DFT results

Hf2As (10-10) in P-62m, 6.2-Å-thick slab; HSE06; electronic density of states near the Fermi level (within about 0.2 eV): 0.359 states/eV per atom
Mg2Pd4Sn3 (001) in C2/m, 9.1-Å-thick slab; HSE06; electronic density of states near the Fermi level (within about 0.2 eV): 0.573 states/eV per atom